Task: estimate the PBE+D3(BJ) result for trigonal ordered GaTe0.25Se0.75 (#156) (+2.4% axial strain along [11-20] at fixed cross-section).
Answer: frequency of the lowest Γ-point optical mode (negative values denote imaginary frequencies) 17.24 cm-1

Task: estimate the r2SCAN result for MgS (P3m1).
Answer: frequency of the lowest Γ-point optical mode (negative values denote imaginary frequencies) 36.91 cm-1, average ε∞ 3.760, directionally averaged long-wavelength refractive index 1.939 and refractive index difference ne − no 0.005
In experiments on MgS (Fm-3m), the refractive index is 2.271 (at 589 nm, 298 K). In experiments on MgS (rock-salt, Fm-3m), the electronic permittivity is 5.11.

Q: What does CHGNet 0.3.0 (machine-learned potential) give for tetragonal WSiO4 (#113)?
A: The frequency of the lowest Γ-point optical mode (negative values denote imaginary frequencies) is 104.2 cm-1.

Q: What does PET-MAD-S 1.6 (machine-learned potential) give for monoclinic HfZr4Ti3Si8 (#6)?
A: The frequency of the lowest Γ-point optical mode (negative values denote imaginary frequencies) is 102.2 cm-1.

Task: estimate the PET-MAD-S 1.6+D3(BJ) (machine-learned potential) result for Ga2AlSb3 (Imm2).
Answer: frequency of the lowest Γ-point optical mode (negative values denote imaginary frequencies) 57.40 cm-1

Q: What does SevenNet-0 (machine-learned potential) give for hexagonal LiRuN (#186) ((0001) biaxial strain, ε∥ = +2.4%, ε⊥ = 0)?
A: The frequency of the lowest Γ-point optical mode (negative values denote imaginary frequencies) is 27.48 cm-1.

Q: What does PW91 give for a sheet of GeSe?
A: The frequency of the lowest Γ-point optical mode (negative values denote imaginary frequencies) is 70.83 cm-1.

Q: What does PBEsol give for MnB2 (P6/mmm) (remark: not the ground state)?
A: The frequency of the lowest Γ-point optical mode (negative values denote imaginary frequencies) is 392.3 cm-1.